Simulation summary

[r²SCAN+U] Ge1 Mo1 O6 Ti1 in P42nm: total magnetic moment per atom = 0.00 Bohr magnetons per atom
[r2SCAN] B1 Mo3 N5 in Pbam (remark: the magnetic order is undecided): total magnetic moment per atom = 0.04 Bohr magnetons per atom
[r²SCAN+rVV10] Sr2N in R-3m: total magnetic moment per atom = 0.00 Bohr magnetons per atom
[r2SCAN] Li3NbO3 in C2/m: total magnetic moment per atom = 0.00 Bohr magnetons per atom
[r2SCAN] Li5 N3 Ni3 in P-62m: total magnetic moment per atom = 0.00 Bohr magnetons per atom
[r²SCAN+rVV10] TlBi2AsTe2 in P-3m1: total magnetic moment per atom = 0.00 Bohr magnetons per atom
[r2SCAN] Fe1 Hf1 in Pm-3m: total magnetic moment per atom = 0.00 Bohr magnetons per atom
[r2SCAN] In1 Li4 O2 in C2/m: total magnetic moment per atom = 0.00 Bohr magnetons per atom
[r²SCAN+rVV10] S5 Sc2 Ta1 in P2/c: total magnetic moment per atom = 0.00 Bohr magnetons per atom
[r2SCAN] Pt2 Sc1 Ti1 in P21/m: total magnetic moment per atom = 0.00 Bohr magnetons per atom
[r2SCAN] Fe2Ga4Al in P4/mbm: total magnetic moment per atom = 0.00 Bohr magnetons per atom
[r2SCAN] Au1 Mo1 N1 in P21/m: total magnetic moment per atom = 0.00 Bohr magnetons per atom
[r2SCAN] Ag3 Ba1 P1 in P3: total magnetic moment per atom = 0.00 Bohr magnetons per atom
[r²SCAN+rVV10] HfInBiSe in P1: total magnetic moment per atom = 0.00 Bohr magnetons per atom
[r²SCAN+rVV10] Ru3V2O10 in P42/mnm: total magnetic moment per atom = 0.00 Bohr magnetons per atom
[r2SCAN] O8 P1 Si1 Y1 Zr1 in I-4m2: total magnetic moment per atom = 0.00 Bohr magnetons per atom